Simulation summary

Calculations on double perovskite ReInSr$_2$O$_6$ with r²SCAN yield a Curie temperature of 57 K, a mean field temperature of 74 K, a Curie Weiss temperature of 74 K, a magnon bandwidth of 35 meV, a spin wave stiffness of 98 meV Å² and an exchange stiffness of 0.60 pJ/m.
Calculations on CsRbCd$_2$Sb$_2$ (P$\bar{3}$m1) with r²SCAN+rVV10 yield an energy above hull of 15 meV/atom, a cohesive energy of 2.15 eV/atom, a density of 5.00 g/cm³ and a formation energy with spin-orbit coupling of -0.507 eV/atom.